Computed values

1. F/Si(100)-(2×1) (1 ML, one F per dimer atom), surface Si atom (bonded to 3 Si, and to O of the adsorbate; 1.5 Å below the adsorbate-free surface's top heavy atom) beside reacted Si(OEt)4 (split into C6H15FO3Si (with F from the slab, with no bond to the surface) and C2H5O (on Si)), adsorption density 0.85 nm⁻²: r2SCAN on r2SCAN+rVV10 geometries (remark: other products may be lower) ground-state QTAIM charge of Si 1.04 e, Bader atomic charge q(Si) in the core-hole final state, hole charge counted -0.15 e